Calculated properties

Q: What does SevenNet-l3i5 (machine-learned potential) give for monoclinic ScInSi2O7 (C2, No. 5) (+1.5% shear, axes [010] and [001])?
A: The strain energy per atom is 0.709 meV/atom and the shearing stress is 1.248 GPa.

Q: What does PET-OMat-S+D3(BJ) (machine-learned potential) give for WMoS2Se2 (P3m1) (-2% biaxial strain in the (0001) plane)?
A: The strain energy per atom is 11.60 meV/atom and the direction-averaged in-plane stress σip (positive for tension) is -5.160 GPa.

Q: What does PBE+D3(BJ) give for monoclinic SnGeSb4Te8 (Cm, No. 8) (under biaxial strain of -1.5% in the (100) plane, other dimensions fixed)?
A: The strain energy per atom is 5.009 meV/atom and the direction-averaged in-plane stress σip (positive for tension) is -1.758 GPa.

Q: What does GGA-PBEsol give for rhombohedral ordered In0.6Ga0.4P (R3m, No. 160) (under uniaxial strain of +1.5% in the [11-20] direction)?
A: The strain energy per atom is 1.541 meV/atom and the uniaxial tensile stress (negative in compression) is 1.448 GPa.

Task: estimate the GGA-PBE result for α-CaF2 (ε_biax = +2% in the (001) plane).
Answer: strain energy per atom 5.702 meV/atom and direction-averaged in-plane stress σip (positive for tension) 3.261 GPa

Q: What does r²SCAN give for Hf2ZrTiO8 (C222) (+1.6% uniaxial strain along [001])?
A: The strain energy per atom is 1.445 meV/atom and the uniaxial tensile stress (negative in compression) is 2.262 GPa.

Task: estimate the GGA-PBEsol result for trigonal ordered Sn0.25Si0.75O2 (P3, No. 143) (ε_biax = +1.5% in the (0001) plane).
Answer: strain energy per atom 0.793 meV/atom and direction-averaged in-plane stress σip (positive for tension) 0.833 GPa

Task: estimate the MACE-MPA-0+D3(BJ) (machine-learned potential) result for In2GaAlO6 (R3) (+3% uniaxial strain along [0001]).
Answer: strain energy per atom 6.286 meV/atom and uniaxial tensile stress (negative in compression) 6.232 GPa

Task: estimate the GGA-PBE result for orthorhombic Au4PbSnP4 (Amm2, No. 38) (under biaxial strain of -2.25% in the (001) plane, other dimensions fixed).
Answer: strain energy per atom 13.96 meV/atom and direction-averaged in-plane stress σip (positive for tension) -4.974 GPa

Task: estimate the CHGNet 0.3.0 (machine-learned potential) result for monoclinic VOF (P2_1/c, No. 14) (under uniaxial strain of +0.5% in the [001] direction).
Answer: strain energy per atom 0.125 meV/atom and uniaxial tensile stress (negative in compression) 0.694 GPa

Task: estimate the MACE-MPA-0 (machine-learned potential) result for delta-MoN (P6_3mc, No. 186) (under biaxial strain of +1% in the (0001) plane, other dimensions fixed).
Answer: strain energy per atom 4.270 meV/atom and direction-averaged in-plane stress σip (positive for tension) 6.717 GPa

Q: What does GGA-PBEsol give for trigonal MgCd2ZnO4 (P3m1, No. 156) (ε_biax = -4.5% in the (0001) plane)?
A: The strain energy per atom is 26.72 meV/atom and the direction-averaged in-plane stress σip (positive for tension) is -7.046 GPa.

Q: What does PET-OMat-S (machine-learned potential) give for monoclinic GeSiN2O (P2_1, No. 4) (ε_biax = -2.4% in the (001) plane)?
A: The strain energy per atom is 11.69 meV/atom and the direction-averaged in-plane stress σip (positive for tension) is -6.022 GPa.

Q: What does MACE-MPA-0 (machine-learned potential) give for hexagonal AlV (P-6m2, No. 187) (ε_biax = +1.5% in the (0001) plane)?
A: The strain energy per atom is 5.280 meV/atom and the direction-averaged in-plane stress σip (positive for tension) is 3.765 GPa.

Task: estimate the GGA-PBE result for cubic ordered Mg0.75Cd0.25O (Pm-3m, No. 221) (ε_biax = -1% in the (111) plane).
Answer: strain energy per atom 2.270 meV/atom and direction-averaged in-plane stress σip (positive for tension) -3.179 GPa

Q: What does GGA-PBEsol give for half-Heusler ScPdSb (under biaxial strain of +2.25% in the (110) plane, other dimensions fixed)?
A: The strain energy per atom is 15.44 meV/atom and the direction-averaged in-plane stress σip (positive for tension) is 5.183 GPa.